Computed values

crystal, space group, case, functional, remark, result
Sc3In2YN6, P2/m, -, PET-OMAD-S (machine-learned potential), -, volume per atom 12.2 Å^3/atom
Pd4S, P-421c, -, hybrid DFT (HSE06), -, lowest zone-centre optic mode frequency (negative when imaginary) 36.52 cm^-1
AlZnAuTi, Pmmm, with the lattice vectors of TiAuZnGa, hybrid DFT (HSE06), without LO-TO splitting, highest Γ-point phonon frequency 338 cm^-1
AuSr2P, Fm-3m, -, DFT (PBEsol), -, electron band mass 0.13 m_0